DFT results

Q: What does rev-vdW-DF2 give for the reaction Mo(PhEt)2* → Mo(PhEt)* + PhEt* on Mo(110) precovered with 9.1 NH per nm² (1.75 nm² cell, PhEt: ethylbenzene) (remark: this method missed its lab check on clean surfaces' barriers; the layer has a lower arrangement that the search missed; the path may rise further; only an estimate, as no saddle converged)?
A: The transition-state energy relative to the gas-phase reactant is 0.78 eV.